formula & space group & system & functional & calculated smallest direct gap [eV] \\
\hline
KLi2SbS4 & I-42m & +4.5% shear strain between [110] and [001] & HSE06 hybrid DFT & 3.273 \\